Task: estimate the PET-OMAD-S (machine-learned potential) result for a neutral Nb vacancy in a sheet of NbSe2 (36-atom cell, Se-rich).
Answer: E_form 2.42 eV

Q: What does r2SCAN+rVV10 give for I substituting for Se (next to 3 Hf) in TaHfSe4 (P-6m2) (1 in 16)?
A: The DOS within ~0.4 eV of EF is 0.499 states/eV per atom.

Q: What does LDA give for the (010) surface of Mo2NiB2 (Immm) (9.0 Å film)?
A: The mean nearest-neighbour distance is 2.019 Å, the geometric slab thickness excluding atomic radii is 8.134 Å and the shortest interatomic distance is 1.710 Å.

Task: estimate the PBEsol result for Na3Sn (100) (I4/mmm) (4.8 Å film).
Answer: mean nearest-neighbour distance 3.163 Å, geometric slab thickness excluding atomic radii 3.780 Å and shortest interatomic distance 3.116 Å